Calculated properties

## ferroelectric o-phase (Pca21) Hf$_{0.5}$Zr$_{0.5}$O$_{2}$ (111) layer between two grounded Ru (0001) contacts, 6 cation planes thick, ordered alloy, hcp Ru strained to fit the film, abrupt single-domain model, polarization counted from cubic fluorite, polarized from bottom to top, with one O vacancy just under cation plane 6 from the bottom (by its place in the cubic fluorite), on a site that is fourfold in the bulk, one per 45 Å², neutral cell
r2SCAN+rVV10 results
remark: not checked against measurements; the vacancy moved to another sort of site, and these values are for that one
relaxed d$_{min}$(vac–Zr): 2.33 Å
relaxed d$_{min}$(vac–Ru): 2.24 Å
relaxed d$_{min}$(vac–O): 2.19 Å
relaxed d$_{min}$(vac–Hf): 2.08 Å

## ferroelectric o-phase (Pca21) ZrO$_{2}$ (001) layer between two grounded Mo (110) contacts, 8 cation planes thick, bcc Mo strained to fit the film, abrupt single-domain model, polarization counted from cubic fluorite, polarized from bottom to top, with one O moved from the film's outermost layer into the electrode at the top interface, one per 80 Å², neutral cell
r2SCAN+rVV10 results
remark: not checked against measurements
relaxed d$_{min}$(vac–Zr): 2.27 Å
relaxed d$_{min}$(vac–O): 2.36 Å
relaxed d$_{min}$(vac–Mo): 1.96 Å
relaxed nearest-neighbour distance from the displaced O to Mo: 2.01 Å

## polar orthorhombic Hf$_{0.5}$Zr$_{0.5}$O$_{2}$(111) thin film (space group Pca2_1) with platinum (111) top and bottom electrodes shorted together, 6 cation planes thick, ordered alloy, fcc Pt strained to fit the film, abrupt single-domain model, polarization counted from cubic fluorite, polarized from bottom to top, with one O vacancy just above cation plane 4 from the bottom (by its place in the cubic fluorite), on a site that is fourfold in the bulk, one per 45 Å², neutral cell
r2SCAN+rVV10 results
remark: not checked against measurements; an electrode reconstructed
relaxed d$_{min}$(vac–Zr): 2.37 Å
relaxed d$_{min}$(vac–O): 2.28 Å
relaxed d$_{min}$(vac–Hf): 2.30 Å